Computed values

Compound  Space group  Case  Method  Result
Chevrel-phase NaMo6Se8  -  -  HSEsol  density of states within about 0.4 eV of the Fermi level 0.350 states/eV per atom
TaRuGe  #187  -  GAM  calculated band gap 0.0 eV
RbUAuTe3 (110) surface  #63  film thickness 4.2 Å  r2SCAN meta-GGA  net moment 0.3 μB/atom
Nb5Te  #65  neutral missing Nb atom (site 3 of 3), 24-atom host supercell  r2SCAN meta-GGA  mean outward shift of the defect site's first shell of neighbours -0.025 Å; largest shift of a host atom 0.090 Å
Mg4Pd2Sn5  #10  -  DFT-LDA  density of states within about 0.4 eV of the Fermi level 0.396 states/eV per atom
Pt3Pd2  -  film, in (110) orientation,, ~8 Å thick ({100} of the parent cubic lattice), outermost Pd replaced by Au  GGA-PBEsol  density of states within about 0.2 eV of the Fermi level 1.507 states/eV per atom
HfSeTe  #156  Br substituting for Se (site 1 of 4), sublattice concentration 1/16  DFT-LDA  density of states within about 0.4 eV of the Fermi level 0.295 states/eV per atom
MoRh5Ga4 (101) surface  #123  film thickness 11.3 Å  GGA-PBEsol  surface energy 2.3 J/m2